Formula	Space group	System	Functional	Remark	Result
diamond cubic elemental silicon	Fd-3m	point defect In_{Si}, 1E20 defects/cc, defect charge -1, free-carrier scattering off	r²SCAN + T-matrix and Boltzmann transport	this method missed its lab check on dopants that give free carriers	loss of lattice thermal conductivity (LTC) at 300 K 56 %; Δ(1/κ) at 300 K 7.7 m K/kW
amorphous SiO2 with a surface OH density of 4.1 nm⁻²	-	Si atom (in a molecule with no bond to the surface; bonded to O and 3 C) of intact adsorbed SiMe3(OEt), adsorbate coverage of 0.69 per nm²	HSE06 ΔSCF on r²SCAN+rVV10 geometries	its lab check passed, but had no case like this; one small patch, and a learned potential made the glass; the surface is metastable, as it has a lower form	silicon 2p3/2 ionisation energy referred to the adsorbate-free surface's vacuum level after calibration against a single measured line 106.13 eV; ΔBE(Si 2p3/2) vs. the substrate peak -2.79 eV
amorphous InGaZnO4	-	O atom (bonded to 3 In and 1 Zn; 3.87 Å from the defect) at an O vacancy (charge 0; the missing O was bonded to 1 In and 3 Zn; nearest metals Zn at 1.7 Å, Zn at 1.9 Å, In at 2.0 Å, Zn at 2.5 Å and Ga at 3.5 Å)	HSE06 on r²SCAN geometries	such values missed their lab check; a learned potential made the glass; it may ionize in a larger cell	NQCC C_Q for ¹⁷O 3.58 MHz
surface reaction CH2CC(ads) + O(ads) → CHCC(ads) + OH(ads) on Ru(10-11)	-	-	harmonic transition-state theory on optB88-vdW//rev-vdW-DF2	the same calculation in rev-vdW-DF2 missed its lab check on barriers	log10 k_fwd (s⁻¹ per site, unit coverages) at 200 °C -4.0; log10 k_fwd (s⁻¹ per site, unit coverages) at 300 °C -1.0; log10 k_fwd (s⁻¹ per site, unit coverages) at 400 °C 1.2; log10 of the backward rate constant in site⁻¹ s⁻¹ at 300 °C and unit coverages 1.9